Formula; Case; Theory; Remark; Result
Al substituting for Ru at the Σ5 (310)[001] symmetric tilt grain boundary in CsCl-type RuAl; one antisite atom per 0.84 nm²; RPBE; not checked against measurements; energy change on moving the solute from a substitutional site in bulk RuAl to the most stable segregation site -0.98 eV
W replacing Al at the metastable variant of the coincidence interface between RuAl(110) and α-quartz SiO2(0001) with O termination; substituting for Al 2.8 Å from the interface plane, one solute atom per 1.26 nm², matched at 10:6 surface cells, rotated by 0°, SiO2 strained by 1.1% and -1%; r2SCAN; "not checked against measurements; an idealized interface, with no sites tried inside the SiO2; the partner has distorted; the clean interface may be only metastable; may not be fully relaxed; the host has moments that may be an artifact; the interface was relaxed in a higher electronic state"; impurity segregation energy with respect to a substitutional lattice site in bulk RuAl (negative if bound) 0.74 eV
Cu substituting for Ru at the coincidence interface of RuAl(110) with Ta-terminated WC-type TaN(0001); solute replacing the most open Ru atom, one per 1.51 nm², 6:10 surface-cell coincidence, 24.7° rotation, strain on TaN 1.6% and -0.5%; r2SCAN; "not checked against measurements; an idealized interface, with no sites tried inside the TaN"; impurity segregation energy with respect to a substitutional lattice site in bulk RuAl (negative if bound) 0.83 eV